Cu (space group Fm-3m, No. 225), cleavage along a (100) plane doped with As at Cu sites, As areal density 3.92 nm⁻², i.e. 1 per 4 in-plane primitive cells, uncharged cell, interlayer spacing 1.79 Å at the cut | PBEsol on rescaled r²SCAN geometries (remark: the same calculation in r2SCAN missed its lab check) | relaxed ΔW<sub>sep</sub> per As atom (bulk-to-surface E<sub>seg</sub>, negative if embrittling) -1.11 eV | relative change in relaxed work of separation with respect to the pure crystal -19.1 %